First-principles data

## bare Si(100) p(2×2) surface with tilted dimers, C atom (bonded to 2 H and C, and to Si of the surface; one of 2 alike) of intact adsorbed C2H4, surface concentration Γ = 0.85 nm⁻²
HSE06 ΔSCF on r2SCAN+rVV10 geometries results
remark: not checked against measurements
core-level C 1s binding-energy shift (relative to C bonded to 2 H and C in gaseous C2H4): -1.98 eV